According to DFT (PBE), L12 PtNi3(111) (10.6 Å slab) has an avg. NN distance r_NN of 2.547 angstrom, a slab thickness d between the centres of the outermost atoms of 8.460 angstrom and a smallest interatomic separation of 2.517 angstrom.

According to DFT (PBEsol), tetragonal MoGeSi(110) (space group I4mm) (4.6 Å slab) has an avg. NN distance r_NN of 2.512 angstrom, a slab thickness d between the centres of the outermost atoms of 2.560 angstrom and a smallest interatomic separation of 2.462 angstrom.